Compound	Symmetry	Method	Magnetic moment [μB/atom]
Magnéli phase V7O13	-	DFT-r2SCAN	0.5
MnNiCa3O6	R-3c, rhombohedral	r2SCAN+U	0.1
V3TiO9	Cc, monoclinic	r2SCAN+U	0.1
V2AlO4	I41/amd, tetragonal	DFT-r2SCAN	0.0
GaPtSrBa	R3m, rhombohedral	r2SCAN+rVV10	0.0
Mn2NpSi2	I4/mmm, tetragonal	DFT-r2SCAN	0.0
CoTeO4	P2/m, monoclinic	r2SCAN+U+rVV10	0.0
double perovskite RuYSr2O6	-	DFT-r2SCAN	0.0
Nb3MoO8	Cm	DFT-r2SCAN	0.2
Cr2La2Si2C	I4/mmm, tetragonal	r2SCAN+rVV10	0.3
FeBiSrBaO6	F-43m, cubic	r2SCAN+U	0.0
MnAsTe4	P2/m, monoclinic	r2SCAN+rVV10	0.4
CoNi2Se4	C2/m, monoclinic	DFT-r2SCAN	0.0
PtBaCl5	C2/c, monoclinic	r2SCAN+rVV10	0.0
D022 Pd3V	I4/mmm, tetragonal	DFT-r2SCAN	0.0
Ti2Te3	R-3, rhombohedral	r2SCAN+rVV10	0.2
Ni5O12As2	C2, monoclinic	r2SCAN+U	0.1
RuMg6O8	Fm-3m, cubic	DFT-r2SCAN	0.0
TlNiO3	Pnma	DFT-r2SCAN	0.2
NbTi5O12	C2/m, monoclinic	r2SCAN+U	0.1
Ce2NI3	C2/m, monoclinic	r2SCAN+rVV10	0.0
V3O5F3	Cc, monoclinic	r2SCAN+U	0.2
GdHBr2	P63/mmc, hexagonal	r2SCAN+rVV10	0.0
AlVF6	R-3	r2SCAN+U	0.2